{"formula": "In₂ScSiS₂", "sg": "C2/c, monoclinic", "case": "under an applied pressure of 2 GPa", "xc": "DFT-LDA", "N(E) within ~0.4 eV of EF [states/eV per atom]": 0.273}